Simulation summary

Formula	System	Theory	Remark	Result
thermal ALD of Mo on Mo(110) from MoO2(acac)2, then NH3, then H2	doses: 10 Pa for 2 s then 100 Pa for 10 s then 100 Pa for 10 s, with 5 s purges, acac: acetylacetonate	a mean-field microkinetic model on rev-vdW-DF2 (worse than guessing on published processes)	this model missed its lab check; the model has no sink for the precursor's carbon, so any that stays limits growth; no growth of Mo, with solid MoC favoured; that may be false, as this functional puts deposition too far uphill	net Mo growth per cycle at 200 °C 0.00 atoms/nm²; net Mo growth per cycle at 300 °C 0.00 atoms/nm²
Mo3Si thermal ALD with alternating MoOCl4 and Si2H6 pulses, MoOCl4 first, on Si-terminated Mo3Si(110)	doses: 10 Pa for 2 s then 100 Pa for 10 s, with 5 s purges	a mean-field microkinetic model on RPBE//rev-vdW-DF2 (worse than guessing on published processes)	this model missed its lab check; some by-products' volatility is assumed; saturation is unsure, as dense layers rebuild the surface; etching; that may be false, as this functional puts deposition too far uphill; the amount may depend on the film's assumed reach; etching may be this functional's error	net Mo growth per cycle at 200 °C -5.5 atoms/nm²; net Si growth per cycle at 200 °C -1.7 atoms/nm²; net Mo growth per cycle at 300 °C -11 atoms/nm²; net Si growth per cycle at 300 °C -3.8 atoms/nm²; net Mo growth per cycle at 400 °C -11 atoms/nm²; net Si growth per cycle at 400 °C -3.8 atoms/nm²
thermal ALD of MoSi2 on Si-terminated tetragonal MoSi2(112) from MoOCl4, then Si2Cl6, then H2	doses: 10 Pa for 2 s then 100 Pa for 10 s then 100 Pa for 10 s, with 5 s purges	a mean-field microkinetic model on optB88-vdW//rev-vdW-DF2 (worse than guessing on published processes)	this model missed its lab check; some by-products' volatility is assumed; saturation is unsure, as dense layers rebuild the surface; no growth of MoSi2, with solid SiO2 favoured; that may be false, as this functional puts deposition too far uphill	net Mo growth per cycle at 100 °C 0.00 atoms/nm²; net Si growth per cycle at 100 °C 0.00 atoms/nm²; net Mo growth per cycle at 200 °C 0.00 atoms/nm²; net Si growth per cycle at 200 °C 0.00 atoms/nm²; net Mo growth per cycle at 400 °C 0.00 atoms/nm²; net Si growth per cycle at 400 °C 0.00 atoms/nm²